Simulation summary

α-germanium(II) selenide
functional: revTPSS
remark: doubtful: it includes the strain energy of another functional's geometry
energy relative to the rocksalt structure: -21.41 meV/atom

rhombohedral germanium(II) telluride
functional: DFT (LDA)
energy relative to the rocksalt structure: -8.87 meV/atom

LiF (Pm-3m)
functional: TPSS
remark: doubtful: it includes the strain energy of another functional's geometry
energy relative to the rocksalt structure: 291.6 meV/atom

WC-type hafnium(III) nitride
functional: DFT-r2SCAN
remark: doubtful: it includes the strain energy of another functional's geometry
energy relative to the rocksalt structure: 402.4 meV/atom

B4 magnesium monoxide
functional: SevenNet-0 (machine-learned potential)
energy relative to the rocksalt structure: 79.00 meV/atom

KBr (potassium bromide) (F-43m)
functional: PET-OMat-S (machine-learned potential)
energy relative to the rocksalt structure: 93.96 meV/atom

GeS (germanium(II) sulfide) (F-43m)
functional: DFT (LDA)
energy relative to the rocksalt structure: 399.0 meV/atom

LuS (P63mc)
functional: DFT-PBE
remark: doubtful: it includes the strain energy of another functional's geometry
energy relative to the rocksalt structure: 469.2 meV/atom

NaCl (P63/mmc), started as P-62m
functional: DFT-PBEsol
remark: doubtful: it includes the strain energy of another functional's geometry
energy relative to the rocksalt structure: 57.70 meV/atom

B2 silver monochloride
functional: GFN1-xTB (tight binding)
energy relative to the rocksalt structure: 48.65 meV/atom

LaAs (F-43m)
functional: PET-OMAD-S (machine-learned potential)
energy relative to the rocksalt structure: 510.4 meV/atom

LiCl (lithium chloride) (P63/mmc)
functional: PET-OMAD-S+D3(BJ) (machine-learned potential)
energy relative to the rocksalt structure: 116.9 meV/atom

ZrC (zirconium(IV) carbide) (P-6m2)
functional: r²SCAN+rVV10
energy relative to the rocksalt structure: 765.6 meV/atom

PbTe (lead monotelluride) (P63/mmc)
functional: DFT-PBE
energy relative to the rocksalt structure: 36.03 meV/atom

delta′-niobium(III) nitride
functional: DFT-PBE
remark: doubtful: it includes the strain energy of another functional's geometry
energy relative to the rocksalt structure: -155.2 meV/atom

WC-type vanadium(III) nitride
functional: GFN1-xTB (tight binding)
energy relative to the rocksalt structure: 130.2 meV/atom

AsTe (P63/mmc), started as wurtzite
functional: DFT (LDA)
remark: doubtful: it includes the strain energy of another functional's geometry
energy relative to the rocksalt structure: 233.1 meV/atom

B4 magnesium monosulfide, starting from the wurtzite structure
functional: rVV10
remark: doubtful: it includes the strain energy of another functional's geometry
energy relative to the rocksalt structure: -5.66 meV/atom

PbSe (lead monoselenide) (P63/mmc)
functional: DFT-r2SCAN
remark: doubtful: it includes the strain energy of another functional's geometry
energy relative to the rocksalt structure: 55.19 meV/atom

ScN (scandium(III) nitride) (P63/mmc)
functional: DFT (LDA)
remark: doubtful: it includes the strain energy of another functional's geometry
energy relative to the rocksalt structure: 359.4 meV/atom